At the PBE+D3(BJ) level, a freestanding sheet of Hf₃SeS₅ (P31m) (1-layer slab) shows a formation enthalpy of -1.5 eV per atom.
At the PBE level, HfSn₃Se₃S₅ (Cm) (remark: doubtful: it includes the strain energy of another functional's geometry) shows a formation enthalpy of -0.6 eV per atom.